First-principles data

## tetragonal RbMnP (P4/nmm, no. 129), neutral interstitial H, supercell of 24 atoms
DFT-LDA results
remark: doubtful: the run may have ended in a false, metastable or unconverged electronic or spin state
density of electronic states g(E) within roughly 0.4 eV on either side of the Fermi level: 0.724 states/eV per atom
spin polarization near the Fermi level: -46.68 %
total spin magnetic moment of the cell: 14.05 Bohr magnetons
maximum local spin moment: 1.948 Bohr magnetons

## AlB2-type YB2 (P6/mmm), Bi substituting for Y, 1 in 8
HISS results
density of electronic states g(E) within roughly 0.4 eV on either side of the Fermi level: 0.235 states/eV per atom

## orthorhombic Hf3Ti2C5 (Immm, no. 71)
DFT (PBEsol) results
density of electronic states g(E) within roughly 0.4 eV on either side of the Fermi level: 0.157 states/eV per atom

## rhombohedral Pt2BiSe3 (R-3m, no. 166)
r²SCAN+D3(BJ) results
density of electronic states g(E) within roughly 0.4 eV on either side of the Fermi level: 0.428 states/eV per atom

## 4H-NbSe2 (P-6m2), Ag substituting for Nb (site 3 of 3), 1 in 12
HSE06+D3(BJ) results
density of electronic states g(E) within roughly 0.4 eV on either side of the Fermi level: 0.567 states/eV per atom

## tetragonal V4GaSi (P4/mmm, no. 123)
MS-PBEl results
density of electronic states g(E) within roughly 0.4 eV on either side of the Fermi level: 0.766 states/eV per atom

## ZrNb5N6 (R32), neutral N vacancy, 48-atom cell
r2SCAN meta-GGA results
density of electronic states g(E) within roughly 0.4 eV on either side of the Fermi level: 0.301 states/eV per atom

## Nb5Si3 (P63/mcm), K substituting for Nb (8-fold site), 1 in 20
DFT (PBEsol) results
density of electronic states g(E) within roughly 0.4 eV on either side of the Fermi level: 0.711 states/eV per atom